{"formula": "Sr₂TiNbO₆", "sg": "P4/mmm", "case": "+1.5% biaxial strain in the (001) plane", "xc": "r2SCAN", "a-axis lattice constant [Å]": 5.700, "c-axis lattice parameter [Å]": 3.954, "mass per unit volume [g cm⁻³]": 5.326, "average nearest-neighbour interatomic distance [Å]": 2.160, "min. O–1NN distance [Å]": 1.977, "first-shell O bond distance (max.) [Å]": 2.018}